Calculated properties

I2Li4PbSe2 [P4/mmm] by DFT-PBE → stiffness matrix element C13 14.60 GPa, stiffness matrix element C33 33.62 GPa, stiffness matrix element C44 8.58 GPa, isotropic Poisson ratio (VRH) 0.290, polycrystalline P-wave velocity 3.018 km/s, polycrystalline shear wave velocity 1.641 km/s
Hf2N2Se [P-3m1], keeping the Hf2N2S lattice by DFT-PBEsol → stiffness matrix element C13 133.6 GPa, stiffness matrix element C33 332.8 GPa, stiffness matrix element C44 130.9 GPa, isotropic Poisson ratio (VRH) 0.293, polycrystalline P-wave velocity 5.604 km/s, polycrystalline shear wave velocity 3.030 km/s
C2TaTi [P4/mmm] by DFT-PBEsol → stiffness matrix element C13 115.4 GPa, stiffness matrix element C33 703.8 GPa, stiffness matrix element C44 198.7 GPa, isotropic Poisson ratio (VRH) 0.202, polycrystalline P-wave velocity 7.838 km/s, polycrystalline shear wave velocity 4.791 km/s
ordered Sn0.5Si0.5S2 [P-4m2] by DFT (LDA) → stiffness matrix element C13 17.80 GPa, stiffness matrix element C33 34.54 GPa, stiffness matrix element C44 14.05 GPa, isotropic Poisson ratio (VRH) 0.282
N2SiZn [P3m1] by DFT-PBE → stiffness matrix element C13 76.81 GPa, stiffness matrix element C33 367.4 GPa, stiffness matrix element C44 72.18 GPa
YGa2 [P6/mmm] by DFT-PBE → stiffness matrix element C13 42.93 GPa, stiffness matrix element C33 82.51 GPa, stiffness matrix element C44 53.72 GPa, isotropic Poisson ratio (VRH) 0.218, polycrystalline P-wave velocity 4.836 km/s, polycrystalline shear wave velocity 2.905 km/s
ordered Sc0.25Ga0.25Al0.5N [P3m1] by DFT-PBE → stiffness matrix element C13 102.8 GPa, stiffness matrix element C33 287.7 GPa, stiffness matrix element C44 52.46 GPa, isotropic Poisson ratio (VRH) 0.306, polycrystalline P-wave velocity 8.272 km/s, polycrystalline shear wave velocity 4.375 km/s
C3Si2Sn [P3m1] by PW91 → stiffness matrix element C13 53.71 GPa, stiffness matrix element C33 413.1 GPa, stiffness matrix element C44 113.8 GPa
Al5P4Bi [I-4] by DFT-PBEsol → stiffness matrix element C13 57.63 GPa, stiffness matrix element C33 112.7 GPa, stiffness matrix element C44 52.32 GPa
ordered In1.5Al0.5O3 [R3] by DFT-PBEsol → stiffness matrix element C13 107.4 GPa, stiffness matrix element C33 233.1 GPa, stiffness matrix element C44 70.49 GPa, isotropic Poisson ratio (VRH) 0.310, polycrystalline P-wave velocity 6.447 km/s, polycrystalline shear wave velocity 3.386 km/s
Al2NiRh [P4/mmm] by DFT-PBE → stiffness matrix element C13 148.6 GPa, stiffness matrix element C33 225.5 GPa, stiffness matrix element C44 112.0 GPa, polarization-averaged intraband plasma energy 5.198 eV, ħω_p,ab 5.232 eV, unscreened plasma frequency along c 5.131 eV
GaN3Y2 [P3m1] by DFT-PBEsol → stiffness matrix element C13 107.9 GPa, stiffness matrix element C33 130.3 GPa, stiffness matrix element C44 48.17 GPa, isotropic Poisson ratio (VRH) 0.373, polycrystalline P-wave velocity 5.737 km/s, polycrystalline shear wave velocity 2.578 km/s
ordered KI0.5Br0.5 [P4/mmm] by DFT (r2SCAN) → stiffness matrix element C13 3.85 GPa, stiffness matrix element C33 34.95 GPa, stiffness matrix element C44 4.43 GPa, isotropic Poisson ratio (VRH) 0.273, polycrystalline P-wave velocity 2.877 km/s, polycrystalline shear wave velocity 1.608 km/s
CuFGeP [P4/mmm], keeping the SnCuPF lattice by DFT (r2SCAN) → stiffness matrix element C13 30.27 GPa, stiffness matrix element C33 235.1 GPa, stiffness matrix element C44 30.03 GPa, isotropic Poisson ratio (VRH) 0.193, polycrystalline P-wave velocity 4.189 km/s, polycrystalline shear wave velocity 2.585 km/s
C2TaV [P4/mmm], keeping the TaNbC2 lattice by DFT (r2SCAN) → stiffness matrix element C13 102.1 GPa, stiffness matrix element C33 435.5 GPa, stiffness matrix element C44 170.6 GPa, isotropic Poisson ratio (VRH) 0.186, polycrystalline P-wave velocity 6.838 km/s, polycrystalline shear wave velocity 4.248 km/s
1T-TiSSe [P3m1] by r²SCAN+D3(BJ) → stiffness matrix element C13 11.83 GPa, stiffness matrix element C33 45.35 GPa, stiffness matrix element C44 14.33 GPa, isotropic Poisson ratio (VRH) 0.218